DFT results

nickel monosilicide in Pmmn, +1% [010] uniaxial strain by GGA-PBEsol -> electronic DOS in a window of about ±0.2 eV centered on the Fermi energy 0.275 states/eV per atom, mean Fermi speed 5.866 10⁵ m/s
Ca3Cu2O4Cl2 in I4/mmm, +2.4% uniaxial strain along [001] by GGA-PBEsol -> mean atomic volume 14 Å^3/atom
Ba2SrZr2SnO9 in P3m1 by PBE0@PBE -> calculated direct band gap 6.725 eV
In3Pt3Sn2 in Pmm2, in the Pt3Cd3Sn2 lattice by GGA-PBE -> calculated electronic band gap 0.0 eV
N2ScY in P4/mmm by WC (remark: doubtful) -> Hill shear modulus 137.5 GPa, Hill Young's modulus E_H 329.0 GPa, elastic tensor component C11 361.8 GPa, elastic tensor component C12 83.14 GPa, elastic tensor component C13 88.79 GPa, elastic tensor component C33 380.7 GPa
GaN2Sc in P-4m2 by GGA-PBE -> mean atomic volume 13 Å^3/atom
Ca2FeO3Cl, sheet, +1% biaxial strain in its plane by r²SCAN -> work function φ 4.6 eV
AuPd2 in Cmcm, at 2 GPa by GGA-PBEsol -> electronic DOS in a window of about ±0.2 eV centered on the Fermi energy 1.239 states/eV per atom
CsCl-type potassium iodide by HSE06@PBE -> calculated electronic band gap 4.3 eV; vs experiment: KI (rocksalt, Fm-3m): band gap 6.0 eV
strontium stannate in Pm-3m, in the SrTiO3 lattice by r²SCAN -> Hill shear modulus 135.0 GPa, Hill Young's modulus E_H 348.2 GPa, elastic tensor component C11 526.1 GPa, elastic tensor component C12 150.5 GPa, elastic tensor component C44 108.0 GPa
CdMgTe2 in P4/mmm, -0.5% [001] uniaxial strain by DFT-LDA -> mean atomic volume 26 Å^3/atom
HfO6Sr2Ti in Amm2 by GGA-PBEsol -> lattice parameter a 7.906 Å, unit-cell parameter b 5.686 Å, c 5.733 Å, density ρ 6.413 g/cm³, ⟨d_NN⟩ 2.063 Å